DFT results

* Al$_2$Ga$_3$InP$_6$ (#6), +1% uniaxial strain along [010]: SevenNet-l3i5 (machine-learned potential) volume per atom 21.8 A^3/atom